Calculations on an O atom (bonded to 1 In, 1 Ga and 2 Zn; 3.88 Å from the defect) at interstitial H (charge +1; as a hydroxyl; nearest metals Zn at 2.4 Å, Zn at 2.5 Å, In at 2.7 Å, Ga at 2.7 Å and Zn at 2.8 Å) in amorphous InGaZnO4 (cooled at 3 K/ps) with LAK on r2SCAN geometries (remark: such values missed their lab check; a learned potential made the glass; includes a lasting rearrangement of the glass) yield a ¹⁷O NMR quadrupolar coupling parameter C_Q of 1.71 MHz.